Computed values

vdW-DF-cx predicts that ordered HfNbCSe0.5S0.5 [P-6m2] (1 + 1 superlattice) has a density of electronic states g(E) within roughly 0.4 eV on either side of the Fermi level of 0.370 states/eV per atom.